{"compound": "4H-zinc sulfide", "space_group": "P63mc, No. 186", "system": "+0.75% biaxial strain in the (0001) plane", "method": "r²SCAN", "directionally averaged hole effective mass (harmonic mean) [m0]": 0.438, "measured": "unstrained ZnS (phase not stated): hole mass 0.58 m_e (300 K, zincblende and wurtzite not distinguished)"}
{"compound": "ZrPtS4", "space_group": "P2/m, No. 10", "system": "-2% biaxial strain in the (100) plane", "method": "PBE+D3(BJ)", "cell parameter a [Å]": 5.701, "cell parameter along the b axis [Å]": 3.537, "length of lattice vector c [Å]": 5.711, "mass density [g/cm^3]": 5.987, "average distance from each atom to its closest neighbor [Å]": 2.444, "minimum first-shell distance around S [Å]": 2.414}